Simulation summary

O-vacancy defect near the HfO2(100) (orthorhombic)/SiO2 (amorphous) interface, 5.8 Å into the orthorhombic HfO2 from interface 1, at a site bonded to 3 Hf by TASK (remark: one site in one model; shallow levels aren't counted) → stable charge state with the Fermi level at the VBM of orthorhombic HfO2 2 e, lowest-energy charge state with the Fermi level at the conduction-band minimum of orthorhombic HfO2 -2 e
O-vacancy defect near the HfO2(100) (orthorhombic)/Al2O3 (amorphous) interface, 1.9 Å into the amorphous Al2O3 from interface 2, at a site bonded to 3 Al by TASK (remark: one site in one model; shallow levels aren't counted; a lower structure may be missing) → stable charge state with the Fermi level at the VBM of orthorhombic HfO2 2 e, lowest-energy charge state with the Fermi level at the conduction-band minimum of orthorhombic HfO2 0.00 e